DFT results

When a missing aluminum atom (VAl) in Al₂S₃ (space group I4₁/amd, No. 141) (site 8e at 0 0.25 0.2, in the growth that favours it most) is calculated with r²SCAN with HSE06 band edges (remark: further charges may be stable), the formation energy for E_F in the middle of the band gap is 1.11 eV.

When a hydrogen interstitial defect (Hᵢ) in Ag₄SiO₄ (space group P4₂/n, No. 86) (in equilibrium with the phases into which the crystal would decompose) is calculated with r²SCAN with HSE06 band edges, the formation energy for E_F in the middle of the band gap is 1.14 eV.

When the BiScSe₃(102̄) surface (space group P2₁/m, No. 11) (outermost layer Se, subsurface BiSe, Sc and Se, from the bulk band edges) is calculated with r²SCAN+rVV10, the conduction band minimum below the vacuum level is 4.55 eV.

We ran DFT-HSE06 on the vacancy–beryllium complex (VN–BeGa) in GaN and found that its (2+/0) CTL above the VBM is 1.00 eV and its (2+/0) CTL below the CBM is 2.20 eV.

When a magnesium antisite on the bismuth site (MgBi) in BiMg₂O₂(PO₄) (space group Pnma, No. 62) is calculated with r²SCAN with HSE06 band edges, the unpaired-spin count for q = +1 is 0.00, the unpaired-spin count for q = 0 is 1 and the unpaired-spin count for q = -1 is 0.00.

We ran DFT-r2SCAN on Cu as a dilute alloying solute in TiV₃N₄ (space group Pm3̄m, No. 221) (remark: it replaces V) and found that its heat of solution ΔH_sol at the solubility limit is 1.79 eV and its ΔV is -0.7 Å³ per solute atom.

We ran r²SCAN with HSE06 band edges on Cl on Se's site in RuSe2 (space group Pa-3) and found that its (+/0) CTL above the VBM is 1.18 eV and its (+/0) CTL below the CBM is 0.08 eV.

We ran DFT-r2SCAN on the ordered Cd₀.₂Zn₀.₈O(100) surface (space group I4̄m2, No. 119) (outermost layer CdZn₄O₅, subsurface CdZn₄O₅) and found that its offset of occupied surface levels above the VB edge is 0.12 eV and its direction-averaged surface stress (tensile positive) is -0.6 N/m.